Calculated properties

We ran r²SCAN+rVV10 on triclinic C12H2AgBr2N4 in P-1, #2 and found that its effective mass of electrons is 2.00 mₑ.